Calculated properties

With vdW-DF-cx, we obtain for ZnPbF6 (space group R-3) (remark: doubtful: it includes the strain energy of another functional's geometry) a heat of formation of -2.1 eV atom⁻¹.